{"formula": "ScCu2TaO6", "sg": "R3", "xc": "AM05", "remark": "doubtful", "density of states within about 0.2 eV of the Fermi level [states/eV per atom]": 0.493, "spin polarisation near the Fermi level [%]": -42.90, "largest spin moment on one atom [μB]": 0.579}
{"formula": "CuSiP2", "sg": "#122", "case": "-3.6% uniaxial strain along [100], other dimensions held", "xc": "DFT-LDA", "density of states within about 0.2 eV of the Fermi level [states/eV per atom]": 0.500}
{"formula": "KReBr6", "sg": "R-3", "xc": "GGA-PBEsol", "density of states within about 0.2 eV of the Fermi level [states/eV per atom]": 0.533, "spin polarisation near the Fermi level [%]": 99.70, "largest spin moment on one atom [μB]": 1.539}
{"formula": "strontium platinum cobalt silicide (Sr2PtCoSi2)", "sg": "#115", "case": "+1.6% biaxial strain in the (001) plane", "xc": "r²SCAN", "density of states within about 0.2 eV of the Fermi level [states/eV per atom]": 0.593, "mean in-plane stress, positive in tension [GPa]": 1.347}
{"formula": "bismuth vanadium fluoride (BiVF6)", "sg": "#148", "case": "on the lattice of BiCrF6", "xc": "GGA-PBEsol", "density of states within about 0.2 eV of the Fermi level [states/eV per atom]": 0.939, "spin polarisation near the Fermi level [%]": 100, "largest spin moment on one atom [μB]": 1.707}
{"formula": "Pd2Pt2Al intermetallic", "sg": "#139", "case": "+3% uniaxial strain along [100], other dimensions held", "xc": "DFT-LDA", "density of states within about 0.2 eV of the Fermi level [states/eV per atom]": 1.035}
{"formula": "CaZnSn4", "sg": "Immm", "xc": "GGA-PBEsol", "density of states within about 0.2 eV of the Fermi level [states/eV per atom]": 0.425}
{"formula": "FeSnAl", "sg": "I4mm", "xc": "MGGAC", "density of states within about 0.2 eV of the Fermi level [states/eV per atom]": 0.169, "mean Fermi velocity [10⁵ m/s]": 6.492, "spin polarisation near the Fermi level [%]": 93.72, "largest spin moment on one atom [μB]": 1.423}
{"formula": "CaNi2AlGa intermetallic", "sg": "#119", "xc": "BEEF-vdW", "density of states within about 0.2 eV of the Fermi level [states/eV per atom]": 0.597}
{"formula": "Hf6CN2", "sg": "#162", "case": "-1% biaxial strain in the (10-10) plane", "xc": "r²SCAN", "density of states within about 0.2 eV of the Fermi level [states/eV per atom]": 0.772, "energy relative to the unstrained cell [meV/atom]": 4.061, "mean in-plane stress, positive in tension [GPa]": -4.200}
{"formula": "IrNi3Cu4 intermetallic", "sg": "#35", "xc": "optB88-vdW", "density of states within about 0.2 eV of the Fermi level [states/eV per atom]": 1.180, "spin polarisation near the Fermi level [%]": -28.55, "largest spin moment on one atom [μB]": 0.235}
{"formula": "MoPtGa intermetallic", "sg": "#65", "xc": "HISS+SOC", "density of states within about 0.2 eV of the Fermi level [states/eV per atom]": 0.377}